Computed values

dissociation of adsorbed AlH(CH3)2 into adsorbed Al(CH3)2 and H on CH3-precovered Al/Ni-terminated NiAl(110) (5.3 CH3/nm²), A = 0.94 nm² / RPBE//rev-vdW-DF2 (remark: this method puts whole depositions too far uphill) / reaction energy relative to isolated adsorbed species, without coadsorbate interactions: -0.08 eV
Ti_Hf substitutional defect in the Ti3AlC(001)/m-HfO2(001)/Ti3AlC(001) heterostructure, in m-HfO2, 8.4 Å from the outermost atomic plane of the electrode at interface 2, coordinated by 7 O, 7.5×10¹³ cm⁻² / LAK (remark: one site in one model) / charge state at the electrode Fermi level: -1 e / electron transfer to the electrode from the defect (QTAIM/Bader), number of electrons: -0.17 / net atomic charge of Ti from Bader analysis: 2.08 e
4H-SiC [P63mc], boron-on-carbon substitution paired with a vanadium-on-silicon substitution, 4H polytype, charge -1, spin 1/2, on the quasi-cubic site of C and the quasi-cubic site of Si, about Cs symmetry, nucleus: Si with 4 C at 1.85 to 1.89 Å, 3.1 Å from the atom with the most spin, mean of 2 alike / DD-PBE0 on HSE06 geometries (remark: a mean over unlike nuclei or directions; sensitive to the k-mesh) / spin-up minus spin-down electron count in the atom's Voronoi cell: 0.009 electrons
a 3-atom Ta cluster on hydroxylated monoclinic HfO2(-111), with 2.3 terminal OH and 2.3 bridging OH per nm², lowest form found, including any reaction with the surface / r2SCAN+rVV10 (remark: this method missed its lab check; may include a change of the surface itself; it reacts with the surface, and a lower structure may well be missing) / cluster binding energy per atom vs. separated adatoms on the surface (positive = bound): 2.14 eV
the aqueous cleavage of the Si-O bond of Si(OSiH3)3-OSiH3 (a cluster model of SiO2) by HF2⁻ with NH4⁺, 3 further explicit waters, etchant at 1 mol/L, its parts already together, associative path / ωB97M-V/C-PCM//B3LYP-D4 (remark: this method missed its lab check; the change with temperature is unreliable) / log10(k_Eyring/s⁻¹) per bond at 80 °C with 1 mol/L pre-associated etchant: 0.7
SiHCl3(ads) → SiCl3(ads) + H(ads) on MoSi2(112) (tetragonal, Si termination, F precoverage 14.5 nm⁻²), A = 1.24 nm² / harmonic transition-state theory on rev-vdW-DF2 (remark: this method missed its lab check on clean surfaces' barriers; the surface itself rearranges; the layer has a lower arrangement that the search missed; the layer rearranges into a higher form than its reference, and a lower one may exist; may include a further rebuilding of the surface; may be too fast, as any rise to the separated fragments isn't counted) / log10(k_1/s⁻¹), forward step, T = 200 °C: -4.9 / log10(k_1/s⁻¹), forward step, T = 300 °C: -1.9 / log10(k_1/s⁻¹), forward step, T = 400 °C: 0.2
CH2CH2OH adsorbate on Ru(0001) with a preadsorbed Me-amd density of 3.1 nm⁻², 1.59 nm² cell, Me-amd: N,N'-dimethylacetamidinate / rev-vdW-DF2 / net atoms-in-molecules (AIM) charge of the adsorbate: -0.41 e / work function shift upon adsorption: 0.19 eV / highest unscaled harmonic adsorbate frequency ω_max: 3144 cm-1
HfB2 [P6/mmm], Sc migration by the vacancy mechanism, on Hf's site, paired with a vacancy of Hf / r2SCAN meta-GGA / Bader charge of Sc in the lowest-energy configuration: 1.55 e / m_Sc, lowest-energy state: 0 μB / relaxation volume in the lowest-energy state: -2.9 Å³ / minimum Sc-B distance in the ground state: 2.50 angstrom / minimum Sc-Hf distance in the ground state: 3.13 angstrom